At the r2SCAN+rVV10 level, bis(1-dimethylamino-2-propoxo)nickel adsorbed on methylated amorphous SiO2 with 2.8 Si-CH3/nm² and 1.4 OH/nm² (model of SiOCH) (simulation cell cross-section 1.45 nm²) (remark: one patch of a glass that a learned potential made; the slab may have a lower form) shows a change in the surface-normal dipole moment per cell on adsorption, positive if its positive end is on the vacuum side of 0.39 e Å, a zero-point correction to the adsorption energy, ΔE_ZPE of 0.03 eV and a harmonic ΔS of adsorption at 250 °C and 1 bar of -209 J/(mol K).
At the r2SCAN+rVV10 level, MoO2Cl2 adsorbed on Si0.5Ge0.5(100), with OH on each dimer's Si and H on its Ge, on alternate sides of the row (1.22 nm² cell) (remark: a lower, reacted state exists; one random arrangement of the alloy) shows a change in the surface-normal dipole moment per cell on adsorption, positive if its positive end is on the vacuum side of -0.31 e Å, a zero-point correction to the adsorption energy, ΔE_ZPE of 0.05 eV and a harmonic ΔS of adsorption at 250 °C and 1 bar of -185 J/(mol K).
At the r2SCAN+rVV10 level, H2O adsorbed on a full inhibitor layer of 1-hexyne (bound by BuCCH + OH* → C6H9* + H2O; 5.0 per nm²) on amorphous HfO2 with 6.7 OH per nm² (1.19 nm² cell) (remark: one patch of a glass that a learned potential made; the reference surface relaxed to a lower form) shows a change in the surface-normal dipole moment per cell on adsorption, positive if its positive end is on the vacuum side of 0.04 e Å, a zero-point correction to the adsorption energy, ΔE_ZPE of 0.11 eV and a harmonic ΔS of adsorption at 250 °C and 1 bar of -156 J/(mol K).
At the r2SCAN+rVV10 level, H2 adsorbed on a full inhibitor layer of 1-hexyne (bound by BuCCH → C6H9* + ½ H2; 6.3 per nm²) on pristine Ru(0001) (simulation cell cross-section 1.57 nm²) shows a change in the surface-normal dipole moment per cell on adsorption, positive if its positive end is on the vacuum side of 0.00 e Å, a Δφ on adsorption of 0.00 eV, a zero-point correction to the adsorption energy, ΔE_ZPE of 0.03 eV and a harmonic ΔS of adsorption at 250 °C and 1 bar of -50 J/(mol K).
At the r2SCAN+rVV10 level, tetrakis(tert-butoxo)hafnium adsorbed on a-Al2O3 with 7.2 F/nm² (simulation cell cross-section 2.22 nm²) (remark: includes a rearrangement of the surface; one patch of a glass that a learned potential made; the slab has a lower form) shows a change in the surface-normal dipole moment per cell on adsorption, positive if its positive end is on the vacuum side of 1.59 e Å, a zero-point correction to the adsorption energy, ΔE_ZPE of 0.17 eV and a harmonic ΔS of adsorption at 250 °C and 1 bar of -303 J/(mol K).
According to r2SCAN+rVV10, H2 adsorbed on amorphous Ta2O5 (4.7 OH nm⁻²) after the ligand exchange O-H* + RuCpEt(CO)2 → O-Ru(C5H5)(CO)2* + C2H6 (simulation cell cross-section 1.27 nm²) (remark: one patch of a glass that a learned potential made; the slab has a lower form) has a change in the surface-normal dipole moment per cell on adsorption, positive if its positive end is on the vacuum side of -0.01 e Å, a zero-point correction to the adsorption energy, ΔE_ZPE of 0.06 eV and a harmonic ΔS of adsorption at 250 °C and 1 bar of -77 J/(mol K).
According to r2SCAN+rVV10, MoOCl4 adsorbed on (2×1)-O/Mo(110) with 1/2 ML of O at 3-fold sites (simulation cell cross-section 1.12 nm²) (remark: a lower, reacted state exists; a structure isn't fully relaxed; includes a rearrangement of the surface) has a change in the surface-normal dipole moment per cell on adsorption, positive if its positive end is on the vacuum side of -0.47 e Å, a Δφ on adsorption of 0.75 eV and a zero-point correction to the adsorption energy, ΔE_ZPE of 0.01 eV.
According to r2SCAN+rVV10, dichlorodimethylsilane adsorbed on pristine Cu(111) (simulation cell cross-section 0.88 nm²) has a change in the surface-normal dipole moment per cell on adsorption, positive if its positive end is on the vacuum side of 0.60 e Å, a Δφ on adsorption of -1.21 eV, a zero-point correction to the adsorption energy, ΔE_ZPE of -0.01 eV and a harmonic ΔS of adsorption at 250 °C and 1 bar of -149 J/(mol K).
At the r2SCAN+rVV10 level, (1-ethyl-1,4-cyclohexadiene)(ethylbenzene)ruthenium adsorbed on Cl-terminated Si(100)-(2×1), one Cl per surface dimer atom (simulation cell cross-section 1.18 nm²) (remark: an electron probably moves on adsorption; crowded by its periodic images) shows a change in the surface-normal dipole moment per cell on adsorption, positive if its positive end is on the vacuum side of 0.51 e Å, a zero-point correction to the adsorption energy, ΔE_ZPE of 0.02 eV and a harmonic ΔS of adsorption at 250 °C and 1 bar of -194 J/(mol K).
According to r2SCAN+rVV10, bis(acetylacetonato)dicarbonylruthenium adsorbed on OH-terminated wz-CoO(0001), 5.7 bridge-bonded OH per nm², a model for cobalt's native oxide (simulation cell cross-section 1.40 nm²) (remark: a lower, reacted state exists) has a change in the surface-normal dipole moment per cell on adsorption, positive if its positive end is on the vacuum side of 0.36 e Å, a zero-point correction to the adsorption energy, ΔE_ZPE of 0.01 eV and a harmonic ΔS of adsorption at 250 °C and 1 bar of -210 J/(mol K).
According to r2SCAN+rVV10, H2 adsorbed on AlN(0001), with NH2 on three in four of the top Al atoms and NH3 on the rest, carrying the product of N-H* + Ru(acac)2(CO)2 → N-Ru(acac)(CO)2* + Hacac (simulation cell cross-section 1.00 nm²) (remark: the polar slab has an unscreened field; the precursor's own reaction is doubtful) has a change in the surface-normal dipole moment per cell on adsorption, positive if its positive end is on the vacuum side of 0.00 e Å, a zero-point correction to the adsorption energy, ΔE_ZPE of 0.06 eV and a harmonic ΔS of adsorption at 250 °C and 1 bar of -78 J/(mol K).
At the r2SCAN+rVV10 level, H2O adsorbed on a full inhibitor layer of trimethoxy(propyl)silane (bound by Si(nPr)(OMe)3 → SiC5H13O2* + CH3O*; 1.7 per nm²) on clean TiN (100) facet (simulation cell cross-section 1.78 nm²) shows a change in the surface-normal dipole moment per cell on adsorption, positive if its positive end is on the vacuum side of -0.01 e Å, a Δφ on adsorption of 0.01 eV, a zero-point correction to the adsorption energy, ΔE_ZPE of 0.10 eV and a harmonic ΔS of adsorption at 250 °C and 1 bar of -158 J/(mol K).
According to r2SCAN+rVV10, H2 adsorbed on a full inhibitor layer of butanethiol (bound by BuSH → C4H9S* + ½ H2; 5.4 per nm²) on pristine Pt(111) (simulation cell cross-section 1.67 nm²) (remark: the reference surface relaxed to a lower form) has a change in the surface-normal dipole moment per cell on adsorption, positive if its positive end is on the vacuum side of -0.01 e Å, a Δφ on adsorption of 0.01 eV, a zero-point correction to the adsorption energy, ΔE_ZPE of 0.02 eV and a harmonic ΔS of adsorption at 250 °C and 1 bar of -35 J/(mol K).
At the r2SCAN+rVV10 level, H2 adsorbed on a full inhibitor layer of methanethiol (bound by MeSH → CH3S* + ½ H2; 8.1 per nm²) on pristine W(110) (simulation cell cross-section 1.48 nm²) shows a change in the surface-normal dipole moment per cell on adsorption, positive if its positive end is on the vacuum side of 0.01 e Å, a Δφ on adsorption of -0.01 eV, a zero-point correction to the adsorption energy, ΔE_ZPE of 0.05 eV and a harmonic ΔS of adsorption at 250 °C and 1 bar of -75 J/(mol K).
At the r2SCAN+rVV10 level, H2 adsorbed on β-Si3N4(0001) with 6.0 OH and 6.0 NH per nm², carrying the product of O-H* + Mo(NtBu)2(NMe2)2 → O-Mo(NtBu)2(NMe2)* + HNMe2 (simulation cell cross-section 1.50 nm²) (remark: the precursor's own reaction is doubtful; the slab has a lower form) shows a change in the surface-normal dipole moment per cell on adsorption, positive if its positive end is on the vacuum side of -0.35 e Å, a zero-point correction to the adsorption energy, ΔE_ZPE of 0.05 eV and a harmonic ΔS of adsorption at 250 °C and 1 bar of -73 J/(mol K).
At the r2SCAN+rVV10 level, tricarbonyl(trimethylenemethane)ruthenium adsorbed on hydroxylated wurtzite ZnO(0001) (5.6 bridging OH/nm²) (simulation cell cross-section 1.08 nm²) (remark: a lower, reacted state exists; includes a rearrangement of the surface; the polar slab has an unscreened field) shows a change in the surface-normal dipole moment per cell on adsorption, positive if its positive end is on the vacuum side of -0.25 e Å and a zero-point correction to the adsorption energy, ΔE_ZPE of 0.02 eV.
At the r2SCAN+rVV10 level, tricarbonyl(cycloheptatriene)molybdenum adsorbed on pristine Co(0001) (simulation cell cross-section 0.84 nm²) shows a change in the surface-normal dipole moment per cell on adsorption, positive if its positive end is on the vacuum side of 0.71 e Å, a Δφ on adsorption of -1.53 eV, a zero-point correction to the adsorption energy, ΔE_ZPE of -0.07 eV and a harmonic ΔS of adsorption at 250 °C and 1 bar of -244 J/(mol K).
At the r2SCAN+rVV10 level, dicarbonyl(cyclopentadienyl)(ethyl)ruthenium adsorbed on disordered RuO2 layer on Ru(0001), with 3.8 OH per nm² (a model of ruthenium's native oxide) (1.57 nm² cell) (remark: one patch of a glass that a learned potential made) shows a change in the surface-normal dipole moment per cell on adsorption, positive if its positive end is on the vacuum side of 0.58 e Å, a Δφ on adsorption of -0.66 eV, a zero-point correction to the adsorption energy, ΔE_ZPE of 0.02 eV and a harmonic ΔS of adsorption at 250 °C and 1 bar of -195 J/(mol K).
According to r2SCAN+rVV10, tricarbonyl(2,3-dimethylbutadiene)ruthenium adsorbed on bare NiSi(010) surface, indexed in Pnma with b as the shortest axis (simulation cell cross-section 1.13 nm²) (remark: a lower, reacted state exists; includes a rearrangement of the surface; the slab has a lower form) has a change in the surface-normal dipole moment per cell on adsorption, positive if its positive end is on the vacuum side of 0.51 e Å, a Δφ on adsorption of -0.79 eV, a zero-point correction to the adsorption energy, ΔE_ZPE of 0.02 eV and a harmonic ΔS of adsorption at 250 °C and 1 bar of -263 J/(mol K).
According to r2SCAN+rVV10, H2 adsorbed on amorphous WO3 with 4.1 OH per nm² (a model of tungsten's native oxide), carrying the product of O-H* + Ru(acac)3 → O-Ru(acac)2* + Hacac (simulation cell cross-section 1.46 nm²) (remark: one patch of a glass that a learned potential made; the precursor's own reaction is doubtful) has a change in the surface-normal dipole moment per cell on adsorption, positive if its positive end is on the vacuum side of 0.07 e Å, a zero-point correction to the adsorption energy, ΔE_ZPE of 0.06 eV and a harmonic ΔS of adsorption at 250 °C and 1 bar of -81 J/(mol K).
At the r2SCAN+rVV10 level, H2 adsorbed on Cu2O(100) with 5.6 bridging OH per nm² (a model of copper's native oxide), carrying the product of Mo(C6H6)2 → C12H11Mo* + H* (by C-H scission) (simulation cell cross-section 1.43 nm²) (remark: the precursor's own reaction is doubtful) shows a change in the surface-normal dipole moment per cell on adsorption, positive if its positive end is on the vacuum side of 0.00 e Å, a zero-point correction to the adsorption energy, ΔE_ZPE of 0.07 eV and a harmonic ΔS of adsorption at 250 °C and 1 bar of -81 J/(mol K).